DFT results

Calculations on the etch step (*N)2(*NH)Si(OH) + H2O(g) + NH3(g) → (*N)(*NH)Si(OH)2 + *NH + NH3(g) (H2O breaking the Si-N back bond (to *N), with NH3 as the proton's relay) on β-Si3N4(0001) with 6.0 NH2 and 6.0 NH per nm² (1.50 nm² cell) with HSE06-D3(BJ)//r²SCAN+rVV10 (remark: not checked against measurements) yield an energy change on co-adsorbing the two unreacted molecules (negative means bound) of -0.93 eV, an energy of reaction for infinitely separated reactants and products of 1.00 eV, a ΔE_rxn (separated reactants → separated products, best site found) of 0.20 eV and a final-state energy relative to the separated reactants (products still adsorbed) of 0.69 eV.
Calculations on cleavage along the (100) plane of dititanium nitride (Ti2N) (space group P4_2/mnm) (anti-rutile-type structure) with r²SCAN (remark: this method missed its lab check; r2SCAN probably overstates the clean faces' magnetism; leaves out plastic flow and lattice trapping) yield a Griffith K_Ic for the least tough crack-front direction of 1.16 MPa m^0.5 and a highest mode-I Griffith critical stress intensity KG among all crack-front directions of 1.34 MPa m^0.5.